Simulation summary

When C4H10DyN3O12 (P-1) is calculated with r²SCAN+rVV10, the electron mass within layers is 40 m_e, the electron density of states mass is 15 m_e, the effective density of conduction states at 300 K is 1.4e+21 per cm³, the distance to the next conduction band is 0.01 eV, the hole density of states mass is 25 m_e and the effective density of valence states at 300 K is 3.1e+21 per cm³.
When CdNpBr6 (C2/m) is calculated with r²SCAN+rVV10, the electron mass within layers is 15 m_e, the electron density of states mass is 11 m_e, the effective density of conduction states at 300 K is 9.1e+20 per cm³, the distance to the next conduction band of its spin is 0.00 eV, the hole mass is 9.1 m_e and the hole mass within layers is 8.5 m_e.